At the RPBE//rev-vdW-DF2 level, CCCCC* dissociation into CCC* and C2* on Ru(10-15) shows a barrier height from the adsorbed reactant to the transition state of 0.80 eV.

According to LAK, LuPt (Pnma) (r²SCAN geometry, b < c < a setting) has an areal ballistic conductance for transport normal to the (001) plane of 0.398 ×10¹⁵ S/m², an areal ballistic conductance for transport normal to the (100) plane of 0.497 ×10¹⁵ S/m², an areal ballistic conductance for transport normal to the (010) plane of 0.580 ×10¹⁵ S/m², an areal ballistic conductance for transport normal to the (110) plane of 0.558 ×10¹⁵ S/m², an areal ballistic conductance for transport normal to the (101) plane of 0.430 ×10¹⁵ S/m² and an areal ballistic conductance for transport normal to the (011) plane of 0.499 ×10¹⁵ S/m².

According to HSE06 ΔSCF, a Hf atom (bonded to 7 O at 2.04 to 2.28 Å; 2.5 Å from the defect's centre; 1.4 Å into the orthorhombic Hf0.5Zr0.5O2 from the interface) at an O vacancy (charge 0; 0.7 Å into the amorphous SiO2 from the interface) in a stack of orthorhombic Hf0.5Zr0.5O2(100) on amorphous SiO2 (remark: atoms' shifts narrowly missed their lab check; one small model of the interface; the alloy is an ordered stand-in; atoms move off their sites; the frozen core made Hf's shifts 21% too large in test molecules) has a core-level Hf 4f binding-energy shift (relative to the mean line inside the orthorhombic Hf0.5Zr0.5O2 without the defect) of 0.21 eV.

At the harmonic transition-state theory on rev-vdW-DF2 level, the reaction Ni(iPr-amd)2* → Ni(CH3CH(CH3)NC(CH3)NC(CH3)CH3)(iPr-amd)* + H* on Al/Ni-terminated NiAl(110) precovered with 21.9 Ni per nm² (1.64 nm² cell, iPr-amd: N,N'-diisopropylacetamidinate) (remark: this method missed its lab check on clean surfaces' barriers; the barrier may be far too high, as the path may not begin at the reactant's lowest pose; the surface itself rearranges; may be too fast, as any rise to the separated fragments isn't counted) shows a log10 of the rate constant of the forward reaction in s⁻¹ at 200 °C of 3.2, a log10 of the rate constant of the forward reaction in s⁻¹ at 300 °C of 4.7, a log10 of the rate constant of the forward reaction in s⁻¹ at 400 °C of 5.8 and a log10 of the reaction probability per incident gas molecule at 300 °C of 0.0.

At the LAK on r2SCAN geometries level, a Ga atom (bonded to 5 O at 1.83 to 2.15 Å) in low-density a-InGaZnO4 (ρ = 4.75 g/cm³) (undefected host, quenched structure no. 7) (remark: such values missed their lab check; a learned potential made the glass) shows a ⁷¹Ga QCC (C_Q) of 10.8 MHz.

According to LDA + Landauer transport, Mn at the Σ17 (410)[001] symmetric tilt grain boundary in fcc Cu (substituting for Cu, 3.79 solute atoms per nm²) (remark: the same calculation in r2SCAN missed its lab check on pure metals' clean boundaries; the functionals differ widely on the added resistance; what a magnetic solute adds depends strongly on the functional; may not be converged) has a RA_doped − RA_clean of 0.070 fΩ m², an AR of 0.195 fΩ m², a mean reflection coefficient for electrons of 18.2 % and a Landauer conductance divided by cross-sectional area of 0.9321 ×10¹⁵ S/m².

At the PBE0-D3(BJ)//ωB97X-D3(BJ) level, bond scission in a free InCl(AsH3) molecule to form InCl and AsH3 (remark: not checked against measurements) shows a bond dissociation energy at 0 K of 0.18 eV.

According to r2SCAN+rVV10, the reaction BH* → B* + H* (decomposition of an adsorbed fragment; the group's H moves to a surface Ge atom that is three or more bonds from its site) bridging neighbouring atoms of two dimers in one row (Ge and Ge) on Ge monolayer on Si(001)-(2×1), bare except at the reaction site (2.36 nm² surface cell) (remark: this method missed its lab check on barriers; a lower path may exist; a spin crossing wasn't calculated; a state with two lone dangling bonds may have a lower, spin-polarized form; the reference surface relaxed to a lower form; the surface rearranged as it relaxed) has an E_a of 2.58 eV.